Simulation summary

crystal  system  theory  remark  average length of the stretching bonds [Å]  axial component of the bond's Cartesian interatomic force constant [eV/Å²]
OH-terminated α-cristobalite SiO2(101) with 4.9 single Si-OH groups per nm²  band of the O-H stretch of OH bonded to Si (one mode per cell) at the reacting site after the step O-H* + MoCl5 → O-MoCl4* + HCl, supercell cross-section 1.6 nm²  r²SCAN+rVV10  the product may have lower forms  0.962  49.8